First-principles data

DFT-LDA gives Al$_{2}$Ga$_{2}$GeO$_{8}$ (No. 12) (remark: doubtful: it includes the strain energy of another functional's geometry) an energy of mixing from Ga4GeO8 and Al4GeO8 in the C2/m structure of -0.961 meV/atom.
DFT-LDA predicts that AlGa$_{3}$GeO$_{8}$ (No. 8) (remark: doubtful: it includes the strain energy of another functional's geometry) has an energy of mixing from Ga4GeO8 and Al4GeO8 in the C2/m structure of 4.202 meV/atom.